Task: estimate the PET-OMAD-S (machine-learned potential) result for a (010)-oriented surface of NiSi (nickel monosilicide) [Pmmn, #59] (8.2 Å thin film).
Answer: surface energy per unit area 1.87 J/m²

Task: estimate the GGA-PBEsol result for the pyrite-type zinc diselenide(110) surface [Pa-3, #205] (8.8 Å thin film).
Answer: surface energy per unit area 0.42 J/m²

Q: What does rev-vdW-DF2 give for the (001) surface of MoAl12 [Im-3] (11.3 Å film) (remark: doubtful: it includes the strain energy of another functional's geometry)?
A: The surface energy per unit area is 1.35 J/m².

Q: What does r²SCAN give for the (110) surface of EuS [Fm-3m] (12.1 Å film) (remark: doubtful: it includes the strain energy of another functional's geometry)?
A: The surface energy per unit area is 1.02 J/m².

Task: estimate the MACE-MPA-0 (machine-learned potential) result for a (10-10)-oriented surface of CuO (cupric oxide) [P63mc, #186] (8.1 Å thin film).
Answer: surface energy per unit area 0.49 J/m²

Q: What does GGA-PBE give for the ordered Hf0.5Ti0.5B(100) surface [Pmn21, #31] (7.8 Å thin film) (remark: doubtful: it includes the strain energy of another functional's geometry)?
A: The surface energy per unit area is 2.90 J/m².

Task: estimate the GGA-PBE result for the (110) surface of L10 NiCu [P4/mmm] (5.2 Å film) (remark: doubtful: it includes the strain energy of another functional's geometry).
Answer: surface energy per unit area 1.92 J/m²

When the (0001) surface of Zn (P63/mmc) is measured, the surface energy is 0.575 J/m² (hcp, single crystal, (0001) face, cleavage).
Task: estimate the MACE-MPA-0 (machine-learned potential) result for the (0001) surface of hcp Zn [P63/mmc] (9.9 Å film).
Answer: surface energy per unit area 0.32 J/m²

Q: What does GGA-PBEsol give for the intermetallic ReFe3(0001) surface [P63/mmc, #194] (8.1 Å thin film) (remark: doubtful: it includes the strain energy of another functional's geometry)?
A: The surface energy per unit area is 3.54 J/m².

Q: What does GGA-PBEsol give for the delta-SnAu(10-10) surface (7.5 Å thin film)?
A: The surface energy per unit area is 0.72 J/m².

Q: What does GGA-PBEsol give for the 6R-calcium digermanide(11-20) surface [R-3m, #166] (6.0 Å thin film)?
A: The surface energy per unit area is 0.76 J/m².

Q: What does GGA-PBE give for the (001) surface of β-RuP4 [P-1] (18.8 Å film)?
A: The surface energy per unit area is 1.40 J/m².

Task: estimate the SevenNet-0 (machine-learned potential) result for the (100) surface of Ga5AsSb4 [Imm2] (6.5 Å film).
Answer: surface energy per unit area 0.38 J/m²

Task: estimate the GGA-PBE result for the ordered Hf0.5Zr0.5O2(100) surface [I-4m2, #119] (4.0 Å thin film).
Answer: surface energy per unit area 0.81 J/m²

Q: What does GGA-PBE give for the intermetallic RuAl2(110) surface [I4/mmm, #139] (4.4 Å thin film) (remark: doubtful: it includes the strain energy of another functional's geometry)?
A: The surface energy per unit area is 1.75 J/m².

Q: What does rev-vdW-DF2 give for a (010)-oriented surface of hafnium tantalum niobium carbide (HfTaNbC3) [Imm2, #44] (6.7 Å thin film) (remark: doubtful: it includes the strain energy of another functional's geometry)?
A: The surface energy per unit area is 1.92 J/m².

Task: estimate the GGA-PBEsol result for the ordered In0.4Ga0.4Al0.2Sb(11-20) surface [R3m, #160] (6.8 Å thin film) (remark: doubtful: it includes the strain energy of another functional's geometry).
Answer: surface energy per unit area 0.51 J/m²

Task: estimate the GGA-PBEsol result for a (11-20)-oriented surface of hafnium tantalum nitride (HfTaN2) [P-6m2, #187] (7.5 Å thin film).
Answer: surface energy per unit area 2.76 J/m²

Q: What does PET-MAD-S 1.6 (machine-learned potential) give for the intermetallic TiCu(11-20) surface [P-6m2, #187] (5.4 Å thin film)?
A: The surface energy per unit area is 1.73 J/m².

Task: estimate the PET-OMAD-S (machine-learned potential) result for the Ti2CN(010) surface [Pmmn, #59] (6.4 Å thin film).
Answer: surface energy per unit area 1.76 J/m²

Measurements on Ta (bcc, Im-3m) find a mean surface energy of 2.9 J/m² (best value, extrapolated to 0 K).
Task: estimate the BLYP result for a (110)-oriented surface of Ta (tantalum) [Im-3m, #229] (7.0 Å thin film).
Answer: surface energy per unit area 1.79 J/m²

Task: estimate the GGA-PBEsol result for a (10-10)-oriented surface of tantalum molybdenum nitride (TaMo3N4) [P-3m1, #164] (4.9 Å thin film).
Answer: surface energy per unit area 1.52 J/m²

Q: What does WC give for the ordered Hg0.5Zn0.5Te(11-20) surface [R3m, #160] (6.7 Å thin film) (remark: doubtful: it includes the strain energy of another functional's geometry)?
A: The surface energy per unit area is 0.29 J/m².

Q: What does RPBE give for the zinc-blende aluminum nitride(110) surface (4.7 Å thin film)?
A: The surface energy per unit area is 2.36 J/m².

Q: What does GGA-PBEsol give for a (110)-oriented surface of ZrSiO4 (zirconium silicate) [I41/amd, #141] (4.7 Å thin film)?
A: The surface energy per unit area is 1.28 J/m².

Task: estimate the GGA-PBEsol result for the (11-20) surface of BAlNP [R3m] (6.3 Å film).
Answer: surface energy per unit area 1.63 J/m²

Task: estimate the GGA-PBE result for a (11-20)-oriented surface of CuCrS2 (copper chromium disulfide) [R3m, #160] (3.5 Å thin film) (remark: doubtful: it includes the strain energy of another functional's geometry).
Answer: surface energy per unit area 0.41 J/m²

Task: estimate the r²SCAN result for a (110)-oriented surface of ruthenium zinc germanide (Ru2ZnGe) [P4/mmm, #123] (6.3 Å thin film).
Answer: surface energy per unit area 1.72 J/m²

Task: estimate the LDA result for the ordered Zr0.5Ti0.5Si(010) surface [Pmc21, #26] (10.3 Å thin film) (remark: doubtful: it includes the strain energy of another functional's geometry).
Answer: surface energy per unit area 2.69 J/m²

Task: estimate the PET-MAD-S 1.6 (machine-learned potential) result for the zinc-blende indium bismuthide(110) surface (14.5 Å thin film).
Answer: surface energy per unit area 0.36 J/m²

Q: What does LDA give for the intermetallic Ir3Ni2(100) surface [C2/m, #12] (7.5 Å thin film) (remark: doubtful: it includes the strain energy of another functional's geometry)?
A: The surface energy per unit area is 3.57 J/m².

Q: What does SevenNet-l3i5 (machine-learned potential) give for the ordered Sc0.6In0.4N(110) surface [I4/mmm, #139] (6.8 Å thin film)?
A: The surface energy per unit area is 0.87 J/m².